DFT results

* H7YbZr2 [I4mm, #107]: r²SCAN density of states at the Fermi energy 0.096 per eV per atom
* FeHfPt2 [I4/mmm, #139]: r²SCAN density of states at the Fermi energy 0.44 per eV per atom
* ScMgNb [P4/nmm]: r²SCAN density of states at the Fermi energy 0.70 per eV per atom
* InTa5 [Cmmm, #65]: r²SCAN density of states at the Fermi energy 0.87 per eV per atom
* C3La2W2 [C2/m, #12]: r²SCAN density of states at the Fermi energy 0.33 per eV per atom
* CaGaRh [P4/nmm, #129]: r²SCAN density of states at the Fermi energy 0.25 per eV per atom
* LaNi3Pt2 [Cmmm, #65]: r²SCAN density of states at the Fermi energy 0.64 per eV per atom
* Ca3Ni2Zn7 [R-3m]: r²SCAN density of states at the Fermi energy 0.54 per eV per atom
* Ag7ScZn5 [Imm2, #44]: r²SCAN density of states at the Fermi energy 0.40 per eV per atom
* Ti2VZr [P4/mmm, #123]: r²SCAN density of states at the Fermi energy 1.05 per eV per atom
* Ir4Sc4Y5 [I4/m, #87]: r²SCAN density of states at the Fermi energy 1.07 per eV per atom
* CoInLa3 [Pm-3m, #221]: r²SCAN density of states at the Fermi energy 0.82 per eV per atom
* Ta8Nb5 [P-1]: r²SCAN density of states at the Fermi energy 1.23 per eV per atom
* Al3C3Hf4Ti2 [C2/c, #15]: r²SCAN density of states at the Fermi energy 0.31 per eV per atom
* Ta2Al4C5 [R-3m]: r²SCAN density of states at the Fermi energy 0.13 per eV per atom
* CoScV [Imma, #74]: r²SCAN density of states at the Fermi energy 0.77 per eV per atom
* LiPd5Tl2 [I4/mmm, #139]: r²SCAN density of states at the Fermi energy 0.41 per eV per atom
* VNi6Sn [P4/mmm]: r²SCAN density of states at the Fermi energy 0.60 per eV per atom
* Fe7Ge4 [P-6m2, #187]: r²SCAN density of states at the Fermi energy 0.46 per eV per atom
* AgAuBa2 [Pmc2_1, #26]: r²SCAN density of states at the Fermi energy 0.63 per eV per atom
* Zr4GeSb [P4/mcc]: r²SCAN density of states at the Fermi energy 0.39 per eV per atom
* Ga5Rh4Y2 [Fmmm, #69]: r²SCAN density of states at the Fermi energy 0.54 per eV per atom
* Br4Cl2NiRb2 [I4/mmm, #139]: r2SCAN+U+rVV10 density of states at the Fermi energy 0.31 per eV per atom
* Ba5Ge3 [P4/ncc, #130]: r²SCAN density of states at the Fermi energy 0.17 per eV per atom